DFT results

Brittle cleavage along a (0001) sheet of Sn solutes occupying Co lattice sites in Co (cobalt) (space group P6_3/mmc) (4.78 Sn atoms/nm² (1 per 4 primitive surface cells), charge-neutral supercell, cleaved between atomic layers 1.98 Å apart) was studied in RPBE on rescaled PBEsol geometries (remark: the same calculation in PBEsol missed its lab check), where its E_seg per Sn atom (bulk → relaxed cleavage surface, negative values weaken cohesion) equals -2.09 eV and its relative change in relaxed W_sep vs. the pure crystal equals -40.1 %.